First-principles data

Crystal  Symmetry  Method  Bulk modulus [GPa]  measured
Sr2YNbO6  P21/c  PBEsol  146  -
orthorhombic LiEuAs  Pnma, #62  r2SCAN  43  -
orthorhombic Zr$_{3}$AlO  Cmcm, #63  r2SCAN  147  -
monoclinic LuZrCo$_{2}$Si$_{2}$  P2$_{1}$/m, #11  r2SCAN  141  -
scheelite-type potassium perrhenate  -  r2SCAN  25  bulk modulus = 18 GPa
tetragonal RaAl$_{3}$Si  P4/nmm, #129  r2SCAN  55  -
orthorhombic lanthanum tantalate (LaTaO$_{4}$)  Cmc2$_{1}$, #36  r2SCAN  140  -
2H-VS2  P63/mmc  r²SCAN+rVV10  49  -
Ba9Pd6O2  R-3  r2SCAN  29  -
orthorhombic Cs$_{4}$ZrTiAs$_{4}$  I222, #23  r2SCAN  20  -
rhombohedral C$_{4}$HB$_{3}$N$_{3}$  R$\bar{3}$m, #166  r²SCAN+rVV10  144  -
PbCu3O4  Pm-3n  r²SCAN+U  144  -